Within r2SCAN meta-GGA, Sr3Cu2Zn2As4 in P-3m1 (at 300 K) is found to have a median heat-carrier speed in the most thermally conductive direction of 1.7 km/s and a median τph (heat carriers, highest-κ direction) of 11 ps.